Simulation summary

substitutional Ag on the Si site 0.5 Å below the Si/Ti-terminated C54-TiSi2(131) surface (unit cell with a < b < c) was studied in rev-vdW-DF2, where its height of Ag relative to the top atomic plane of the clean surface equals 0.04 angstrom, its deviation of the silver atom from the regular lattice position equals 0.60 angstrom, its nearest-neighbor Ag–Si distance equals 2.51 angstrom, its nearest-neighbor Ag–Ti distance equals 2.73 angstrom, its Bader charge of the silver atom equals -0.40 e and its max. host atom displacement equals 0.20 angstrom.